Simulation summary

## YSc6AlN8 in Cmmm
hybrid DFT (HSE06) results
formation energy: -1.89 eV/atom

## Zr4PdHg in P4/mmm
optB88-vdW results
formation energy: -0.34 eV/atom

## In2GaAsP2 in Cm
hybrid DFT (HSE06) results
remark: doubtful: it includes the strain energy of another functional's geometry
formation energy: -0.04 eV/atom

## La2PtCu in Amm2
DFT (PBEsol) results
formation energy: -0.62 eV/atom

## La3Sb2Te in P-3m1
DFT (LDA) results
formation energy: -1.41 eV/atom

## ZnCN2 in R-3m
PET-OMAD-S (machine-learned potential) results
formation energy: -0.08 eV/atom

## Ti3TaNb2W3Al3 in Cmm2
DFT (r2SCAN) results
formation energy: -0.25 eV/atom

## ordered In0.8Al0.2As0.4Sb0.6 in Imm2
DFT (PBEsol) results
formation energy: -0.12 eV/atom

## Rb2CaMgBi2 in P-4m2
hybrid DFT (HSE06) results
remark: doubtful: it includes the strain energy of another functional's geometry
formation energy: -0.69 eV/atom

## SrAl2Te4 in I422
WC results
remark: doubtful: it includes the strain energy of another functional's geometry
formation energy: -0.80 eV/atom

## ordered In0.25Ga0.75P0.5Sb0.5 in Pm
vdW-DF3-opt2 results
remark: doubtful: it includes the strain energy of another functional's geometry
formation energy: -0.14 eV/atom

## SiS2 in Pna2_1
rev-vdW-DF2 results
formation energy: -0.72 eV/atom
observed: SiS2 (Ibam): formation enthalpy -250.6 kJ/mol (298 K)

## SrPbSe2 in P4/mmm
rSCAN results
formation energy: -1.52 eV/atom

## La2MgZnN in P4/mmm
DFT (PBEsol) results
formation energy: -0.60 eV/atom

## CsBiS2 in R3m
RPA@r2SCAN results
remark: doubtful: it includes the strain energy of another functional's geometry
formation energy: -0.96 eV/atom

## HfZr2Ni in P4/mmm
DFT (r2SCAN) results
formation energy: -0.17 eV/atom